First-principles data

amorphous phase of In-Ga-Zn-O with 3:2:1 cation stoichiometry, O atom (bonded to 2 In and 1 Ga at 1.90 to 2.16 Å), defect-free, melt-quenched sample 4 / LAK on r²SCAN geometries (remark: such values missed their lab check; a learned potential made the glass) / oxygen-17 quadrupolar coupling C_Q 3.62 MHz
a-In-Zn-O (cation ratio In:Zn = 1:1), O atom (bonded to 2 In and 1 Zn; to 2 In and 2 Zn without the defect; 3.47 Å from the defect) at an O vacancy with one H 2.0 Å away (charge -1; as H on metal; the missing O was bonded to 1 In and 3 Zn; the metals nearest to the vacant site are In at 1.6 Å, Zn at 1.9 Å, Zn at 2.1 Å, Zn at 2.6 Å and Zn at 3.3 Å) / r2SCAN meta-GGA (remark: such values missed their lab check; a learned potential made the glass; it may ionize in a larger cell; metals trap two of the electrons, and in HSE06 such forms are almost never as stable as charge +1) / oxygen-17 quadrupolar coupling C_Q 4.50 MHz / η_Q 0.67
a-In-Zn-O (cation ratio In:Zn = 5:1), O atom (bonded to 3 In and 1 Zn; 2.87 Å from the defect) at interstitial H (charge -1; as a hydroxyl; nearest metals Zn at 2.4 Å, In at 2.6 Å, In at 2.6 Å, In at 2.7 Å and In at 2.9 Å) / r2SCAN meta-GGA (remark: such values missed their lab check; a learned potential made the glass; metals trap two of the electrons, and in HSE06 such forms are almost never as stable as charge +1; includes a lasting rearrangement of the glass) / oxygen-17 quadrupolar coupling C_Q -1.44 MHz / η_Q 0.71
a-In-Ga-O (cation ratio In:Ga = 2:1), O atom (bonded to 1 In and 2 Ga; 2.78 Å from the defect) at an O vacancy holding two H (charge +2; as one H on metal and a hydroxyl; the missing O was bonded to 2 In and 2 Ga; nearest metals Ga at 1.9 Å, In at 2.2 Å, In at 2.3 Å, Ga at 3.3 Å and Ga at 3.5 Å) / LAK on r²SCAN geometries (remark: such values missed their lab check; a learned potential made the glass) / oxygen-17 quadrupolar coupling C_Q 4.96 MHz
a-In-Ga-O (cation ratio In:Ga = 3:1), O atom (of a hydroxyl; neighbours Ga at 2.11 Å (which has 6 O), In at 2.27 Å (6 O), In at 2.57 Å (6 O); H at 0.974 Å; 0.97 Å from the defect) at interstitial H (charge +1; as a hydroxyl; nearest metals Ga at 2.4 Å, In at 2.6 Å, In at 2.7 Å, In at 2.8 Å and In at 3.1 Å) / LAK on r²SCAN geometries (remark: such values missed their lab check; a learned potential made the glass) / oxygen-17 quadrupolar coupling C_Q -6.17 MHz / η_Q 0.29
a-In-Zn-O (cation ratio In:Zn = 1:2), O atom (bonded to 1 In and 3 Zn; 3.62 Å from the defect) at an O vacancy (charge 0; the missing O was bonded to 3 In and 2 Zn; nearest metals Zn at 1.6 Å, In at 1.9 Å, In at 2.4 Å, Zn at 2.4 Å and In at 2.7 Å) / r2SCAN meta-GGA (remark: such values missed their lab check; a learned potential made the glass; includes a lasting rearrangement of the glass) / oxygen-17 quadrupolar coupling C_Q 3.37 MHz / η_Q 0.80
a-In-Ga-O (cation ratio In:Ga = 1:2), O atom (bonded to 2 In and 1 Ga; 2.13 Å from the defect) at an O vacancy with two H 3.5 and 4.1 Å away (charge 0; as two H on metals; the missing O was bonded to 1 In and 2 Ga; the metals nearest to the vacant site are Ga at 2.0 Å, In at 2.0 Å, Ga at 2.3 Å, In at 3.0 Å and In at 3.5 Å) / HSE06 on r²SCAN geometries (remark: such values missed their lab check; a learned potential made the glass) / oxygen-17 quadrupolar coupling C_Q 6.23 MHz
a-In-Ga-O (cation ratio In:Ga = 1:5), O atom (bonded to 1 In and 2 Ga; 3.17 Å from the defect) at an O vacancy (charge +2; the missing O was bonded to 3 Ga; nearest metals Ga at 2.2 Å, Ga at 2.6 Å, Ga at 2.9 Å, Ga at 3.1 Å and Ga at 3.1 Å) / r2SCAN meta-GGA (remark: such values missed their lab check; a learned potential made the glass) / oxygen-17 quadrupolar coupling C_Q 6.14 MHz / η_Q 0.48